Computed values

Task: estimate the LDA result for a (10$\bar{1}$0)-oriented surface of delta′-niobium nitride (10.1 Å slab).
Answer: near-Fermi-level density of states (DOS, window half-width ≈ 0.2 eV) 0.403 states/eV per atom

Q: What does PBEsol give for rhombohedral magnesium oxide in R$\bar{3}$m?
A: The a is 2.965 Å and the lattice parameter c is 59.31 Å.

Q: What does LDA give for a (010)-oriented surface of monoclinic Cd$_3$ZnS$_2$Se$_2$ in Cm (8.3 Å slab)?
A: The conduction band minimum below the vacuum level is 4.15 eV.

Task: estimate the LDA result for a (11$\bar{2}$0)-oriented surface of alpha-titanium (5.9 Å slab) (remark: doubtful: it includes the strain energy of another functional's geometry).
Answer: E$_{surf}$ 2.20 J m⁻²
In the lab, Ti (P63/mmc) shows a mean surface energy of 1.7 J/m².